First-principles data

We ran DD-PBE0 on HSE06 geometries on the As-Zn pair (As_Si–Zn_Si) in diamond cubic silicon (charge 0, spin 1/2, about Cs symmetry, nucleus: Si with 1 Zn at 2.34 Å and 3 Si at 2.34 Å, 3.96 Å from the atom with the most spin) and found that its atomic spin population (Voronoi partitioning) is 0.008 electrons.